First-principles data

| formula | symmetry | system | theory | frequency at which the normalised accumulated lattice thermal conductivity reaches 50% [1/cm] | frequency at which the normalised accumulated lattice thermal conductivity reaches 90% [1/cm] |
|---|---|---|---|---|---|
| BaMgAsF | P4/nmm | 300 K | DFT (r2SCAN) | 55 | 224 |
| Nd3FeGaS7 | P63 | 300 K | DFT (r2SCAN) | 34 | 116 |
| Ca2CuO2F2 | I4/mmm | 300 K | DFT (r2SCAN) | 118 | 285 |
| CaCuGe2O6 | P21/c | at 300 K | DFT (r2SCAN) | 66 | 163 |
| CdI2-type titanium dichloride | - | 300 K | r²SCAN+U+rVV10 | 68 | 122 |
| BiFeO4 | I41md | 600 K | r²SCAN+U | 64 | 179 |
| SrP | P-62m | at 300 K | r²SCAN+rVV10 | 57 | 131 |
| L-LiTa3O8 | - | 300 K | DFT (r2SCAN) | 46 | 123 |
| Ag2CdO4 | I41/amd | 600 K | DFT (r2SCAN) | 101 | 234 |
| La2ReO5 | I4/m | 600 K | DFT (r2SCAN) | 48 | 156 |
| CaMg3O4 | Cmmm | 600 K | DFT (r2SCAN) | 141 | 383 |
| YCr(BO3)2 | R-3 | at 600 K | r²SCAN+U | 84 | 267 |
| CaMnSbO6 | P-31c | 300 K | r²SCAN+U | 66 | 148 |
| Mg3MoN4 | C2/m | at 600 K | DFT (r2SCAN) | 81 | 201 |
| ordered Cd0.5Zn0.5Se | Pmn21 | 300 K | r²SCAN+rVV10 | 31 | 94 |
| Cu2GaBS4 | I-4 | 300 K | DFT (r2SCAN) | 49 | 80 |
| calcium orthostannate | Pbam | 600 K | DFT (r2SCAN) | 87 | 265 |
| NaCrF4 | P21/c | 300 K | r²SCAN+U | 60 | 388 |
| Ba3MnSb2O9 | P-3m1 | 600 K | r²SCAN+U | 63 | 286 |
| La2Pd2O5 | P42/m | at 600 K | DFT (r2SCAN) | 53 | 156 |
| Mg3Nb2O8 | C2/m | 600 K | DFT (r2SCAN) | 79 | 253 |
| Ba3MgGe2 | Ibam | 300 K | DFT (r2SCAN) | 26 | 71 |
| InP4N7 | Pmn21 | at 600 K | DFT (r2SCAN) | 249 | 524 |
| pyroxene CaCoGe2O6 | - | 300 K | r²SCAN+U | 68 | 196 |